Computed values

Within ωB97X-D3(BJ), gaseous MoO2FCl (name: chlorofluorodioxomolybdenum) is found to have an O–Mo–O interatomic angle of 107 °.

Within ωB97X-D3(BJ), gaseous MoCp2(OMe)2 (name: bis(cyclopentadienyl)dimethoxomolybdenum) is found to have an O–Mo–O interatomic angle of 80 °.